formula	symmetry	case	functional	result	experiment
(11-20) PdNi surface	R-3m	9.3 Å film	GGA-PBEsol	theoretical band gap 0.00 eV	-
(100) MnP-type nickel monosilicide surface	Pnma	7.7 Å film	PBE+D2	work function 4.83 eV	NiSi (Pnma): work function = 4.84 eV
diniobium pentoxide	C2/m	-	GGA-PBE	density 3.469 g/cm³; lattice constant b 6.737 Å; mean distance from Nb to its 5 nearest neighbours 1.942 Å	Nb2O5 (phase not stated): density = 4.47 g/cm³ (given as specific gravity)
ordered In<sub>0.5</sub>Al<sub>0.5</sub>P	P3m1	-	GGA-PBE	volume 23.5 Å³ per atom	-